Q: What does r2SCAN meta-GGA give for Sr2Ir3AgGe4 (P-4m2)?
A: The bulk resistivity times mean free path along the axis where the product is largest is 32.3 ×10⁻¹⁶ Ω m².

Q: What does r²SCAN+rVV10 give for PdV2Se2S4 (C2/m)?
A: The bulk resistivity times mean free path along the axis where the product is largest is 387 ×10⁻¹⁶ Ω m².

Task: estimate the r2SCAN meta-GGA result for HoNi10Si2 (P4/nmm).
Answer: bulk resistivity times mean free path along the axis where the product is largest 19.9 ×10⁻¹⁶ Ω m²

Task: estimate the r2SCAN meta-GGA result for TiRuB (Pbam).
Answer: bulk resistivity times mean free path along the axis where the product is largest 90.4 ×10⁻¹⁶ Ω m²

Q: What does r2SCAN meta-GGA give for LiYbS2 (R-3m)?
A: The bulk resistivity times mean free path along the axis where the product is largest is 250 ×10⁻¹⁶ Ω m².

Q: What does r2SCAN meta-GGA give for LaMg3Ni (P2_1/m)?
A: The bulk resistivity times mean free path along the axis where the product is largest is 30.9 ×10⁻¹⁶ Ω m².

Q: What does r2SCAN meta-GGA give for Sr2MgIr4Ge3 (P-4m2)?
A: The bulk resistivity times mean free path along the axis where the product is largest is 23.6 ×10⁻¹⁶ Ω m².

Task: estimate the r2SCAN meta-GGA result for Mg3Rh2Zn4 (C2/m).
Answer: bulk resistivity times mean free path along the axis where the product is largest 15.9 ×10⁻¹⁶ Ω m²

Q: What does r2SCAN meta-GGA give for YPdSi (Imm2)?
A: The bulk resistivity times mean free path along the axis where the product is largest is 55.5 ×10⁻¹⁶ Ω m².

Task: estimate the r2SCAN meta-GGA result for TiIr3B4 (P6_3/m).
Answer: bulk resistivity times mean free path along the axis where the product is largest 26.4 ×10⁻¹⁶ Ω m²

Task: estimate the r2SCAN meta-GGA result for LaPd2P (Cmcm).
Answer: bulk resistivity times mean free path along the axis where the product is largest 19.1 ×10⁻¹⁶ Ω m²

Task: estimate the r2SCAN meta-GGA result for La3CuGa3Ge2 (P-62m).
Answer: bulk resistivity times mean free path along the axis where the product is largest 27.2 ×10⁻¹⁶ Ω m²

Q: What does r2SCAN meta-GGA give for Y4PdAg2Al (R-3m)?
A: The bulk resistivity times mean free path along the axis where the product is largest is 18.3 ×10⁻¹⁶ Ω m².

Q: What does r2SCAN meta-GGA give for CaMg2In2 (I4/mmm)?
A: The bulk resistivity times mean free path along the axis where the product is largest is 30.4 ×10⁻¹⁶ Ω m².

Task: estimate the r2SCAN meta-GGA result for SmRu2B2 (Fddd).
Answer: bulk resistivity times mean free path along the axis where the product is largest 40.2 ×10⁻¹⁶ Ω m²

Q: What does r2SCAN meta-GGA give for Zr2PdAl3 (P6_3/mmc)?
A: The bulk resistivity times mean free path along the axis where the product is largest is 24.2 ×10⁻¹⁶ Ω m² and the charge-current spin polarization P_j is -18 %.

Task: estimate the r2SCAN meta-GGA result for Ni4IrPt4 (I4/mmm).
Answer: bulk resistivity times mean free path along the axis where the product is largest 8.99 ×10⁻¹⁶ Ω m² and charge-current spin polarization P_j 38 %

Task: estimate the r2SCAN meta-GGA result for HfNi3Ga2 (P63/mmc).
Answer: bulk resistivity times mean free path along the axis where the product is largest 16.2 ×10⁻¹⁶ Ω m²

Q: What does r2SCAN meta-GGA give for BaCu3Si (P4/nmm)?
A: The bulk resistivity times mean free path along the axis where the product is largest is 23.9 ×10⁻¹⁶ Ω m².

Task: estimate the r2SCAN meta-GGA result for Sr4Mg3Ag2 (C2/m).
Answer: bulk resistivity times mean free path along the axis where the product is largest 29.9 ×10⁻¹⁶ Ω m²

Q: What does r2SCAN meta-GGA give for Zr2Ni2Rh4B (I4/mmm)?
A: The bulk resistivity times mean free path along the axis where the product is largest is 23.2 ×10⁻¹⁶ Ω m² and the charge-current spin polarization P_j is -5 %.

Task: estimate the r2SCAN meta-GGA result for Sr2Pt4In3Bi (P-4m2).
Answer: bulk resistivity times mean free path along the axis where the product is largest 64.5 ×10⁻¹⁶ Ω m²

Task: estimate the r²SCAN+rVV10 result for La3ScSb5 (P6_3/mcm).
Answer: bulk resistivity times mean free path along the axis where the product is largest 60.8 ×10⁻¹⁶ Ω m²

Task: estimate the r2SCAN meta-GGA result for Ta3PdAu (I4mm).
Answer: bulk resistivity times mean free path along the axis where the product is largest 34.9 ×10⁻¹⁶ Ω m²

Q: What does r2SCAN meta-GGA give for Nd2Co15Ga2 (R-3m)?
A: The bulk resistivity times mean free path along the axis where the product is largest is 19.0 ×10⁻¹⁶ Ω m² and the charge-current spin polarization P_j is 58 %.

Q: What does r2SCAN meta-GGA give for SrAu4Ge3 (P4/mmm)?
A: The bulk resistivity times mean free path along the axis where the product is largest is 22.8 ×10⁻¹⁶ Ω m².

Q: What does r2SCAN meta-GGA give for Ca2Pd3Ga9 (C2/c)?
A: The bulk resistivity times mean free path along the axis where the product is largest is 43.9 ×10⁻¹⁶ Ω m².

Q: What does r2SCAN meta-GGA give for Hf4PdAg (P4/mmm)?
A: The bulk resistivity times mean free path along the axis where the product is largest is 36.3 ×10⁻¹⁶ Ω m².

Task: estimate the r2SCAN meta-GGA result for Ru6SiP3 (P2_1/m).
Answer: bulk resistivity times mean free path along the axis where the product is largest 23.6 ×10⁻¹⁶ Ω m²

Task: estimate the r2SCAN meta-GGA result for Cu4Au3 (I4/mmm).
Answer: bulk resistivity times mean free path along the axis where the product is largest 9.82 ×10⁻¹⁶ Ω m²

Q: What does r2SCAN meta-GGA give for Sc3AuGe3 (C2/m)?
A: The bulk resistivity times mean free path along the axis where the product is largest is 42.7 ×10⁻¹⁶ Ω m².

Task: estimate the r2SCAN meta-GGA result for Ca5MgAg6 (Immm).
Answer: bulk resistivity times mean free path along the axis where the product is largest 17.3 ×10⁻¹⁶ Ω m²